Calculated properties

Within GGA-PBEsol, ZnMg3S4 (space group No. 42) is found to have an electron effective mass of 0.23 electron masses. a TiMo3(010) slab (space group No. 71) (4.4 Å thick layer) was studied in r²SCAN, where its mean distance to the nearest neighbour equals 2.579 Å, its distance between the film's outermost nuclei equals 2.315 Å and its shortest distance between two atoms equals 2.511 Å. A sheet of BeSe was studied in r²SCAN, where its electron affinity equals 2.5 eV. Within GGA-PBEsol, tin at the bismuth position (Sn_Bi) in FeBi2 (space group No. 140) (1 in every 16 substituted) is found to have a lattice constant a of 6.860 Å, a lattice constant c of 5.614 Å, a mean distance from the doped site to its 15 nearest neighbours of 3.312 Å and a change in volume per atom of -0.722 %.